Calculated properties

compound; space group; method; magnetic moment per atom [μ_B/atom]
Y₂ONCl; I4̄m2, tetragonal; r2SCAN+D4; 0.00